DFT results

- short-circuited thin-film capacitor of (001)-oriented P4mm PbTiO3 contacted by the SrO planes of two SrRuO3(001) electrodes, 17 cation planes thick, ending in TiO2, cubic perovskite SrRuO3 strained to fit the film, abrupt single-domain model, with Nb in place of all the outermost cations at its top interface, polarized away from the top interface, planes counted from the interface that the polarization points away from: r2SCAN+rVV10 (remark: not checked against measurements) DOS at the Fermi level in cation layer 7 0.019 per eV per cation, DOS at the Fermi level in cation layer 8 0.00069 per eV per cation, DOS at the Fermi level in cation layer 9 0.067 per eV per cation, DOS at the Fermi level in cation layer 10 0.0017 per eV per cation, DOS at the Fermi level in cation layer 11 0.17 per eV per cation, DOS at the Fermi level in cation layer 12 0.0034 per eV per cation
- wurtzite-phase Al0.67Sc0.33N (0001) layer between two grounded Ta-terminated TaN (111) contacts, 8 cation planes thick, ordered alloy with zigzag chains of the rarer cation, rock-salt TaN strained to fit the film, abrupt single-domain model, polarized from bottom to top, with one N vacancy in the outermost layer at the bottom interface, one per 55 Å², neutral cell, planes counted from the interface that the polarization points away from: r2SCAN+rVV10 (remark: not checked against measurements; the electrode is strained by up to 5.4%; an electrode reconstructed) DOS at the Fermi level in cation layer 7 0.0099 per eV per cation, DOS at the Fermi level in cation layer 8 0.035 per eV per cation
- shorted MIM structure with rhodium-terminated RhAl(001) plates and a (001)-oriented P4mm PbZr0.5Ti0.5O3 insulator, 17 cation planes thick, ending in (Zr,Ti)O2, ordered alloy, CsCl-type RhAl strained to fit the film, abrupt single-domain model, planes counted from the interface that the polarization points away from: r2SCAN+rVV10 (remark: not checked against measurements; the electrode is strained by up to 5.2%) DOS at the Fermi level in cation layer 7 2e-06 per eV per cation, DOS at the Fermi level in cation layer 8 2.9e-07 per eV per cation, DOS at the Fermi level in cation layer 9 9.3e-07 per eV per cation, DOS at the Fermi level in cation layer 10 2.3e-06 per eV per cation, DOS at the Fermi level in cation layer 11 1.4e-05 per eV per cation, DOS at the Fermi level in cation layer 12 3.9e-05 per eV per cation
- short-circuited metal-insulator-metal stack (metal: Pd(001), insulator: wurtzite Al0.67Sc0.33N(0001)), 8 cation planes thick, ordered alloy with zigzag chains of the rarer cation, fcc Pd strained to fit the film, abrupt single-domain model, planes counted from the interface that the polarization points away from: r2SCAN+rVV10 (remark: not checked against measurements; the electrode is strained by up to 6.7%; an electrode reconstructed) DOS at the Fermi level in cation layer 7 0.010 per eV per cation, DOS at the Fermi level in cation layer 8 0.020 per eV per cation